{"compound": "Mn3InB", "space_group": "Pm-3m", "method": "DFT-r2SCAN", "ΔEf [eV atom⁻¹]": -0.15}